First-principles data

When an O atom (bonded to 2 In and 1 Ga; 2.98 Å from the defect) at an O vacancy holding one H (charge +1; as H on metal; the missing O was bonded to 2 Ga and 1 Zn; nearest metals Ga at 1.8 Å, Ga at 2.1 Å, Zn at 2.7 Å, In at 3.6 Å and In at 3.9 Å) in amorphous InGaZnO4 of low density (5.24 g/cm³) is calculated with r2SCAN (remark: not checked against measurements; a learned potential made the glass; without the cell's charged background, about 0.2 eV higher per unit of positive charge; with the core hole its sign may differ), the initial-state contribution to the O 1s binding energy shift from the average over O atoms in the defect-free film is 0.02 eV and the O 1s BE shift (initial state only, same atom, defective minus pristine) is -0.01 eV.